| crystal | symmetry | functional | undoped electrical conductivity over relaxation time at 900 K [×10¹⁸ per Ω m s] |
|---|---|---|---|
| ordered Mg0.4Cd0.6Te0.2S0.8 | I-4m2 | HSE06 with spin–orbit coupling | 0.00021 |